HISS predicts that the (100) surface of B2NP (space group P-4m2) (7.2 Å film) has a calculated band gap Eg of 1.39 eV.

HSE03 predicts that the (1 0 1) CoLaSb2 surface (space group P4/nmm) (film 11.9 angstroms in thickness) has a calculated band gap Eg of 0.00 eV.

HSE06 predicts that the (11-20) TlAsF6 surface (space group R-3) (film 11.3 angstroms in thickness) has a calculated band gap Eg of 6.67 eV.

PBEsol gives Sr2HfBiO6 (space group P21/c) (remark: doubtful: a missing or small moment may come from starting with too little spin, or none) a calculated band gap Eg of 0.00 eV.

BEEF-vdW gives the (1 0 0) Zn2WTi5 surface (space group I4/mmm) (film 4.5 angstroms in thickness) a calculated band gap Eg of 0.00 eV.

HSE06 predicts that Cu2Pt3 (space group R-3m) has a calculated band gap Eg of 0.00 eV.

HSE06 predicts that the (11-20) surface of HgSnBi2 (space group R-3m) (6.6 Å film) has a calculated band gap Eg of 0.00 eV.

HSE06 predicts that a (100)-cut slab of MoTa3 (~9 Å thick ({110} of the parent cubic lattice), outermost Mo replaced by Cr) has a calculated band gap Eg of 0.00 eV.

HSE06 predicts that Bi2Au7CdPd8 (space group Cm) has a calculated band gap Eg of 0.00 eV.

HSE06 gives the (1 0 0) β′-Cu4Ti surface (film 8.7 angstroms in thickness) a calculated band gap Eg of 0.00 eV.

HSE06 gives the (11-20) surface of SrCaNiZn (space group R3m) (8.3 Å film) a calculated band gap Eg of 0.00 eV.

mBJ predicts that BiRhS (space group P213) has a calculated band gap Eg of 0.69 eV.

MS-B86bl predicts that the (1 1 0) MgBaH4 surface (space group Cmcm) (film 3.9 angstroms in thickness) has a calculated band gap Eg of 3.20 eV.

r2SCANh gives VY2AsO8 (space group I-4) a calculated band gap Eg of 4.35 eV.

HSE06 predicts that CdAgCuGeSTe3 (space group P1) has a calculated band gap Eg of 0.75 eV.

r2SCAN predicts that the (11-20) ordered InP0.75Sb0.25 surface (space group R3m) (film 10.7 angstroms in thickness) has a calculated band gap Eg of 1.07 eV.